Computed values

Task: estimate the r2SCAN result for Sc$_{4}$PdAg in Cmmm, No. 65 (remark: without LO-TO splitting).
Answer: highest-frequency Γ mode without LO–TO splitting 226 1/cm

Q: What does r2SCAN give for L10 NiFe in P4/mmm, No. 123 (remark: without LO-TO splitting)?
A: The highest-frequency Γ mode without LO–TO splitting is 307 1/cm.

Task: estimate the HSE06 result for scandium sesquiselenide in Pnma, No. 62 (remark: without LO-TO splitting).
Answer: highest-frequency Γ mode without LO–TO splitting 283 1/cm

Q: What does MACE-MPA-0 (machine-learned potential) give for IrCu2Al in I4/mmm (remark: without LO-TO splitting)?
A: The highest-frequency Γ mode without LO–TO splitting is 285 1/cm.